Computed values

We ran rVV10 on C10H7F2N3O (#2) (remark: doubtful) and found that its harmonic average of the effective mass of holes over crystal directions is 2.263 m_e.